Calculated properties

HSE06+D3 predicts that LaFClI (R3m) (-0.75% biaxial strain in the (0001) plane) has an a of 4.194 angstrom, a unit cell dimension c of 22.12 angstrom, a mass density of 4.736 g/cm³, a ⟨d_NN⟩ of 2.782 angstrom, a minimum first-shell distance around Cl of 2.964 angstrom and a longest center-to-vertex distance in the Cl coordination polyhedron of 2.970 angstrom.
r²SCAN predicts that BaZnIn (C2/m) has an a of 11.62 angstrom, a cell length b of 5.055 angstrom, a unit cell dimension c of 8.272 angstrom, a mass density of 5.991 g/cm³, a ⟨d_NN⟩ of 3.040 angstrom and an average distance from Ba to its 16 nearest neighbors of 3.758 angstrom.
HSEsol predicts that Zr3CoZn2 (P4/mmm) (remark: not the ground state; doubtful; without LO-TO splitting) has a maximum zone-center phonon frequency (no LO-TO splitting) of 230 1/cm.
PBEsol gives Lu2Pd2PBiO2 (P4mm) a density of states N(E) averaged over approximately E_F ± 0.2 eV of 0.624 states/eV per atom, a G_VRH of 22.91 GPa, an E_Hill of 62.72 GPa, a C11 of 124.5 GPa, a C12 of 92.56 GPa and a C13 of 58.59 GPa.
OFR2 predicts that ordered Ge0.5Si5.5C (R3m) (uniaxial ε_[0001] = -2.4%, ε_⊥ = 0) has a calculated E_gap of 0.00 eV.
HSE06 predicts that BaMgO2 (P4/nmm) has a calculated E_gap of 4.06 eV.
WC predicts that Ag2ZnSnS4 (I-42m) (+0.5% biaxial strain in the (001) plane) has a softest optical mode frequency at q = 0 (negative if unstable) of 33.57 1/cm.
r²SCAN gives BeLiNaS2 (Ima2) a cell volume per atom of 16.7 Å^3/atom.
PBEsol predicts that ScNiSn (F-43m) has a ΔH_f of -0.66 eV/atom.
HSE06 predicts that Pd2Mo (I4/mmm) (remark: doubtful: it includes the strain energy of another functional's geometry) has a ΔH_f of 0.06 eV/atom.
optB88-vdW gives KScSe2 (R3m) a cell volume per atom of 28.7 Å^3/atom.
r²SCAN gives NaLiTa2S4 (P-3m1) (-0.5% biaxial strain in the (0001) plane) a calculated E_gap of 0.80 eV.
PET-OMat-S (machine-learned potential) gives Al5Ni4Pt (P4/mmm) a ΔH_f of -0.71 eV/atom.
PBEsol predicts that Au2ThRb2S4 (C2/m) (remark: doubtful: this method may have relaxed the cell to another structure than the given one) has a softest optical mode frequency at q = 0 (negative if unstable) of 19.60 1/cm and an average ε_∞ of 6.707.
AFQMC predicts that zinc-blende BeSe (F-43m) (at 10 GPa) has a cell volume per atom of 15.3 Å^3/atom.
TASK gives Hf4RhIn (P4/mmm) (-1.2% biaxial strain in the (001) plane) a density of states N(E) averaged over approximately E_F ± 0.2 eV of 0.496 states/eV per atom.
GFN1-xTB (tight binding) predicts that In3P2As (Imm2) has a softest optical mode frequency at q = 0 (negative if unstable) of 39.72 1/cm.
PBEsol gives InCu4Re (F-43m) a longitudinal wave velocity of the polycrystalline aggregate of 4.703 km s⁻¹, a transverse sound velocity v_t of the polycrystalline aggregate of 2.211 km s⁻¹ and a Debye temperature from elastic constants of 314.3 K.
PBEsol predicts that Mg2CdSTe2 (C222) has a softest optical mode frequency at q = 0 (negative if unstable) of 14.40 1/cm.
PBEsol+D3(BJ) predicts that CuLa2LiO2Se2 (P-4m2) (remark: without LO-TO splitting) has a maximum zone-center phonon frequency (no LO-TO splitting) of 472 1/cm.
r²SCAN predicts that GaInPSb (P3m1) ((0001) biaxial strain, ε = -2%) has a softest optical mode frequency at q = 0 (negative if unstable) of 33.46 1/cm.
MACE-MPA-0 (machine-learned potential) gives In6AlP6Sb (R3m) a C44 of 22.19 GPa, a Poisson's ratio (Voigt–Reuss–Hill average) of 0.326, an empirical Vickers hardness estimate of 3.892 GPa, a longitudinal wave velocity of the polycrystalline aggregate of 4.697 km s⁻¹, a transverse sound velocity v_t of the polycrystalline aggregate of 2.388 km s⁻¹ and a Debye temperature from elastic constants of 266.1 K.
HSE06 predicts that LaNi4Zn (Cmmm) has a softest optical mode frequency at q = 0 (negative if unstable) of 86.36 1/cm.
HSE06 gives Sn2Al3CuZr3 (P-62m) (with the lattice vectors of Zr3CuAl3Ge2) a calculated E_gap of 0.00 eV.
optB88-vdW gives Ga3AgBa (I4mm) ((001) biaxial strain, ε = +1.6%) a cell volume per atom of 24.4 Å^3/atom.
PBEsol predicts that Ba2SiSe5 (Cm) has an effective mass of electrons of 0.92 mₑ.
PBEsol predicts that Sc2MgSeS2Te (P1) has a softest optical mode frequency at q = 0 (negative if unstable) of 53.81 1/cm, an average ε_∞ of 5.755 and a directionally averaged long-wavelength refractive index of 2.399.
r²SCAN gives In2Ga3Sb5 (I-4m2) a softest optical mode frequency at q = 0 (negative if unstable) of 37.83 1/cm, a mean κ_lat (T = 300 K) of 12.83 W/(m·K), a κ_lat ⊥ c at 300 K of 14.55 W/(m·K) and an average lattice thermal conductivity of the isotopically pure crystal at 300 K of 12.96 W/(m·K).
rev-vdW-DF2 gives ordered GaTe0.5S0.5 (R3m) (remark: without LO-TO splitting) a maximum zone-center phonon frequency (no LO-TO splitting) of 294 1/cm.
r2SCAN+D3(BJ) predicts that Ca2Ga3Zn (Cm) has a ΔH_f of -0.57 eV/atom.
PBEsol gives ZrWCoSi2 (I-4m2) (-1.5% biaxial strain in the (110) plane) (remark: without LO-TO splitting) a maximum zone-center phonon frequency (no LO-TO splitting) of 539 1/cm.
PBEsol gives Ga4Zr3LuLa2 (C222) a mass density of 7.143 g/cm³, a ⟨d_NN⟩ of 2.798 angstrom, an a of 6.130 angstrom, a cell length b of 12.45 angstrom, a unit cell dimension c of 6.124 angstrom and an average distance from Lu to its 8 nearest neighbors of 2.982 angstrom.